Calculated properties

compound	system	functional	remark	(0/-2) charge transition level above the VBM of amorphous Al2O3 [eV]
oxygen vacancy (V_O) close to the interface between amorphous Al2O3 and amorphous SiO2	1.2 Å into the a-Al2O3 from interface 1	HISS	one site in one model; the glass itself may hold the carrier; the defect moves or rebonds away from this site; the same calculation in HSE06 missed its lab check	5.97